r²SCAN+rVV10 gives an unsupported 6-cation-layer Hf0.5Zr0.5O2 (101) slab cleaved from the tetragonal P42/nmc phase (orientation referred to a 3.6 × 3.6 × 5.2 Å cell, alternate Hf and Zr planes, clean slab, 2 Sm replacing Hf and 1 O vacancy per 45 Å² lateral cell, dopants in the second cation plane) (remark: not checked against measurements) an avg. effective CN of Sm of 7.7, a mean samarium bond length ⟨d⟩ of 2.367 Å, an average atoms-in-molecules (AIM) charge on samarium of 2.15 e, a Sm–Sm NN distance of 3.60 Å, a shortest Sm–vacancy distance d(Sm–V_O) of 4.01 Å and an avg. bond-vector change (far from dopants) of 0.05 Å.